Task: estimate the rev-vdW-DF2 result for 4L-MoSe2 (AbA BcB AbA BaB) (sites labeled bottom to top, uppercase for anions and lowercase for cations) (remark: not checked against measurements; sensitive to the choice of valence shells).
Answer: interlayer binding energy (per interface) 22.73 meV/Å²